Q: What does r²SCAN give for Ti4MnGa3 (I4/mcm)?
A: The largest atomic moment is 3.60 μB, the magnetisation is 0.03 T, the size of the spin polarisation at Fermi level is 1 % and the lead of parallel spins over the best other order is 10 meV per magnetic atom.

Task: estimate the r²SCAN result for RuReCl6 (P-31m, #162).
Answer: largest atomic moment 1.61 μB and magnetisation 0.00 T

Task: estimate the r²SCAN+U result for hexagonal Cs2NaFeF6 (R-3m) (remark: the magnetic order is undecided).
Answer: largest atomic moment 4.11 μB, magnetisation 0.00 T and lead of parallel spins over the best other order 0.0 meV per magnetic atom

Q: What does r²SCAN+rVV10 give for Cs6Fe4O9 (C2, #5)?
A: The largest atomic moment is 3.47 μB, the magnetisation is 0.00 T and the lead of parallel spins over the best other order is -402 meV per magnetic atom.